hexagonal plutonium disilicide (space group P6/mmm) by r2SCAN => formation energy -0.61 eV/atom
orthorhombic N8Ti15V (space group Imm2) by r2SCAN => formation energy -1.43 eV/atom
rhombohedral Ga7Te10 (space group R32), Mg_i by the study of a defect (r2SCAN+rVV10, against HSE06's band edges) => defect's formation energy in mid-gap, under the growth that favours it 0.88 eV, interstitial's formation energy in mid-gap, from its element -0.95 eV
orthorhombic Ag2CdGeS4 (space group Pna21) by r2SCAN+rVV10 => net magnetic moment 0.00 μB/atom
monoclinic AgSeTe (space group P2/c) by r2SCAN+rVV10 => net magnetic moment 0.00 μB/atom
K3NaW2O8 (space group C2/c) by r2SCAN => density 4.43 g/cm³, energy above competing phases 4 meV/atom, cohesive energy 5.37 eV/atom
ScRuP (space group P-62m), (10-11) surface by r2SCAN => surface energy 2.04 J/m2
tetragonal GeLaORh (space group P4/nmm) by r2SCAN => shear modulus 45 GPa, Young's modulus 117 GPa